{"compound": "FeGeOTe", "space_group": "P4/nmm", "method": "DFT-r2SCAN", "net magnetization [μB/atom]": 0.00}
{"compound": "Cu2ZnMnTe4", "space_group": "No. 121", "method": "r²SCAN+rVV10", "copper 3d density of states at the Fermi energy per eV per copper atom": 0.43, "zinc 3d density of states at the Fermi energy per eV per zinc atom": 0.018, "manganese 3d density of states at the Fermi energy per eV per manganese atom": 0.38, "tellurium 5s density of states at the Fermi energy per eV per tellurium atom": 0.009, "tellurium 5p density of states at the Fermi energy per eV per tellurium atom": 0.65}